{"formula": "the reaction W(CH3)6(g) + 12 N2O(g) → W(s) + 6 CO2(g) + 9 H2(g) + 12 N2(g)", "xc": "ωB97M(2) with measured sublimation enthalpies", "remark": "the same calculation in ωB97M-V missed its lab check", "ΔH_298K for the reaction [eV]": -36.89}
{"formula": "reaction 1/2 [Cu(Me-amd)]2(g) + 7/2 [AlH(CH3)2]2(g) → CuAl2(s) + Al(Me-amd)(CH3)2(g) + 4 Al(CH3)3(g) + 7/2 H2(g)", "case": "Me-amd: N,N'-dimethylacetamidinate", "xc": "CCSD(T) with measured sublimation enthalpies and rev-vdW-DF2's formation energy of the solid", "ΔH_298K for the reaction [eV]": 0.08}
{"formula": "the reaction Ru(acac)2(CO)2(g) + Al(CH3CH(CH2)CH3)3(g) → RuAl(s) + 9/2 CH3C(CH2)CH3(g) + 6 CO(g) + 5/2 H2(g)", "case": "acac: acetylacetonate", "xc": "ωB97M-V with measured sublimation enthalpies and rev-vdW-DF2's formation energy of the solid", "remark": "this method missed its lab check", "ΔH_298K for the reaction [eV]": 4.87}
{"formula": "reaction MoCp2Cl2(g) + 5/4 (CH3)2NNH2(g) → Mo(s) + 7/4 CpH(g) + 5/4 CH3NCH2(g) + 5/4 HCN(g) + 2 HCl(g)", "xc": "CCSD(T) with measured sublimation enthalpies", "ΔH_298K for the reaction [eV]": 2.11}